Computed values

crystal & space group & theory & lowest optical phonon frequency at Γ (imaginary shown as negative) [1/cm] \\
\hline
C6H3Cl2NO2 & P21/m & PET-OMat-S+D3(BJ) (machine-learned potential) & 27.64 \\
TlTe$_2$ & C2/m, no. 12 & PET-OMAD-S (machine-learned potential) & 31.95 \\